DFT results

Crystal & Space group & Case & experimental value & Method & Remark & Result \\
\hline
monoclinic HgPb2O2Cl2 & #12 & - & - & r2SCAN meta-GGA & - & high-frequency dielectric constant ε∞ (r2SCAN) 4.96 \\
rhombohedral Y2NBr2 & #166 & - & - & rev-vdW-DF2 & - & theoretical band gap Eg 0.00 eV \\
orthorhombic GdOBr (gadolinium oxide bromide) & #59 & - & - & r²SCAN+rVV10 & - & cell volume per atom 24.4 Å³ per atom \\
SiC doped with phosphorus to 3×10¹⁶ cm⁻³ and strained by +0.6% & - & - & - & VASP (r²SCAN) & the next with an even envelope & ΔE to the next level 32.4 meV \\
Ti4WCuC4 & P-6m2 & - & - & r2SCAN meta-GGA & - & mass density 7.21 g/cm^3; energy relative to competing phases 164 meV/atom; E_coh 6.73 eV per atom; electronic density of states at the Fermi level N(EF) 0.46 per eV per atom \\
NaCl-type yttrium monotelluride & - & compare: structure & band gap = 0 eV (a metal, no gap) & RPBE & - & electronic band gap from the Hammer–Hansen–Nørskov (RPBE) functional 0.00 eV \\
Na2S2O3 & Cmc21 & - & Na2S2O3 (P21/c): density = 2.345 g/cm³ & r2SCAN meta-GGA & - & mass density 2.42 g/cm^3; energy relative to competing phases 110 meV/atom; E_coh 3.89 eV per atom \\
SiC: 4H-SiC with 2 N added and 3 C removed, in charge state +2, structure eb425d & - & - & - & our DFT code (PBEsol) & - & E − E_start 0.01 eV \\